Compound, Space group, Functional, Result
Cd3PCl3, Pnma, r2SCAN+rVV10, closest Cd–P contact distance 2.44 Å; closest Cd–Cl contact distance 2.53 Å
LaSbS₃, P2₁/c, r2SCAN+rVV10, closest Sb–S contact distance 2.41 Å; closest La–S contact distance 2.87 Å
In₅Rh₆La, Cmmm, r2SCAN meta-GGA, closest Rh–In contact distance 2.75 Å; closest La–Rh contact distance 2.91 Å
Co₂LiCs₃Br₈, P3̄m1, r2SCAN+U+rVV10, closest Co–Br contact distance 2.36 Å; closest Li–Br contact distance 2.74 Å; closest Cs–Br contact distance 3.44 Å